Crystal & Symmetry & Case & Theory & Remark & Result \\
\hline
clean Cu(111) & - & reaction RuO4 → RuO4* (between the inhibitors) at a full inhibitor layer of benzotriazole (bound by benzotriazole → C6H4N3* + ½ H2; 4.7 per nm²), 1.48 nm² supercell & r²SCAN+rVV10 & not checked against measurements; the adsorbed precursor is ionized, so this holds only at about one per cell; the inhibitors move aside, over an unknown barrier; the top may be a constrained point on the way into the layer & activation barrier (from the adsorbed state) 1.36 eV \\
Si(111) surface covered with adsorbed hydrogen & - & reaction H* + H* → H2(g) (recombinative desorption) at two neighbouring top atoms (Si-H and Si-H), 1.15 nm² surface cell & r²SCAN+rVV10 & not checked against measurements & reaction energy (to the separated products) 2.32 eV; reaction energy (to the adsorbed products, before desorption) 2.28 eV; desorption energy of the gaseous product 0.03 eV \\
anatase TiO2 co-doped with 1 Bi substituting for Ti and 1 interstitial H per 8 formula units & - & minimum-energy configuration among those examined, symmetry P1, at zero applied stress & DD-PBE0 on r²SCAN+rVV10 geometries & not checked against measurements & theoretical band gap 2.96 eV \\
α-quartz SiO2 & P3221, no. 154 & pair made of a Mg dopant on a Si site and an As dopant on a Si site (MgSi–AsSi), charge 0, spin 1/2, about C1 symmetry, nucleus: O with 2 Si at 1.61 to 1.63 Å, 5.03 Å from the atom with the most spin & PBEsol on HSE06 geometries & HSE06, which gave the structure, may spread the hole too far & isotropic ¹⁷O hyperfine coupling a -3.50 MHz; axial ¹⁷O hyperfine coupling b (A∥ = a + 2b) -7.21 MHz; quadrupole coupling eQVzz/h of ¹⁷O -4.85 MHz; net spin on the atom (in its Voronoi cell) 0.043 electrons \\
Pd at the coincidence heterointerface formed by Ta-terminated trigonal Ta2N(0001) and Cu(111) & - & solute replacing the most compressed Cu atom, one per 0.72 nm², 13:9 surface-cell coincidence, 13.9° rotation, strain on Ta2N -1.2% and -1.2% & r²SCAN & not checked against measurements; an idealized interface, with no sites tried inside the Ta2N & segregation energy from a substitutional site in bulk Cu (negative if bound) 0.29 eV \\
the reaction 1/2 Co2(CO)8(g) + 2/3 Si3H8(g) → CoSi2(s) + 4 CO(g) + 8/3 H2(g) & - & - & r²SCAN+rVV10//rev-vdW-DF2 & this method missed its lab check, putting depositions too far uphill & electronic reaction energy 1.44 eV; reaction free energy with each gas at 1 bar (200 °C) -2.16 eV; reaction free energy with each gas at 1 bar (300 °C) -2.84 eV; reaction free energy with each gas at 1 bar (400 °C) -3.51 eV \\
RuCl2(CO)2* → RuCl2(CO)* + CO* on Ru(0001) precovered with 9.8 O atoms/nm² & - & surface cell area 1.02 nm² & rev-vdW-DF2 & this method missed its lab check on clean surfaces' barriers; the layer rearranges into a higher form than its reference, and a lower one may exist; the barrier may be too high, as the path starts above the reactants' lowest state & reverse activation barrier from the separately adsorbed products 1.22 eV \\
amorphous InGaZnO4 (cooled at 270 K/ps) & - & O atom (bonded to 1 In, 1 Ga and 1 Zn; 3.57 Å from the defect) at an O vacancy holding one H (charge +1; as H on metal; the missing O was bonded to 2 In and 1 Zn; nearest metals Zn at 1.9 Å, In at 2.1 Å, In at 2.3 Å, Ga at 3.2 Å and Ga at 3.3 Å) & LAK on r²SCAN geometries & such values missed their lab check; a learned potential made the glass & quadrupole coupling C_Q of ¹⁷O 4.74 MHz \\